[r2SCAN+rVV10] SrMoAs2 (I-42d), spin polarisation off: volume per atom = 25 Å^3/atom
[r²SCAN] TaMo2AlB4 (Pmmm): volume per atom = 10 Å^3/atom
[r²SCAN] Fe3Pt (Pm-3n): shear modulus = 90 GPa, elastic modulus (E) = 234 GPa
[r²SCAN] scandium(III) selenide (Sc2Se3) (Fddd): calculated VBM–CBM gap = 1.0 eV; vs measured: band gap = 2.13 eV
[HSE06] Lu2Sc7N9 (R-3): E (HSE06) = 391 GPa, shear modulus = 164.6 GPa, HSE06 bulk modulus = 208 GPa
[r²SCAN] chromium(II) sulfide (CrS) (Cmcm): incompressibility = 62 GPa
[r²SCAN] Li2(B2H7)(BH4) (Pmn21): volume per atom = 9 Å^3/atom
[LAK] PtRuO4 (I41md): heat of formation = -1.1 eV atom⁻¹
[HSE06] CaMgCu2As2 (P-3m1): calculated direct band gap = 0.87 eV
[HSE06] Al3V2O8 (P21) (remark: the magnetic order is undecided): largest atom-resolved magnetic moment = 1.46 μ_B, net magnetization = 0.29 T, ferromagnetic stabilization energy relative to the lowest competing magnetic order = 0.0 meV per magnetic atom
[r²SCAN] Al3O4(OH) (Cc): incompressibility = 152 GPa
[r²SCAN] NiPd11Tl4H3 (P4mm): mass density = 12.73 g/cm^3, energy above the convex hull of competing phases = 36 meV per atom, E_coh per atom = 3.66 eV atom⁻¹, total density of states (TDOS) at E_F = 0.21 per eV per atom
[r2SCAN+DMFT at 600 K with a fixed double counting, paramagnetic] VPd5Te2 (I4/mmm), double counting: fixed, bands: r2scan, kelvin: 600: calculated paramagnetic-phase band gap from dynamical mean-field theory = 0.0 eV, maximum single-axis long-lived local moment of the paramagnetic phase from DMFT = 1.25 μ_B, largest DMFT instantaneous on-site magnetic moment (z component) = 2.20 μ_B
[HSEsol] SrGe2VO6 (C2/c): total magnetic moment per atom = 0.0 μB/atom
[r2SCAN+U+rVV10] Ti2SnO4 (Pmma) (remark: the magnetic order is undecided): largest atom-resolved magnetic moment = 0.23 μ_B, net magnetization = 0.01 T, abs((N_↑ − N_↓)/(N_↑ + N_↓)) at E_F = 24 %, ferromagnetic stabilization energy relative to the lowest competing magnetic order = 0.0 meV per magnetic atom
[r2SCAN+U] Fe2ScVO6 (R3): mass density = 4.79 g/cm^3, energy above the convex hull of competing phases = 30 meV per atom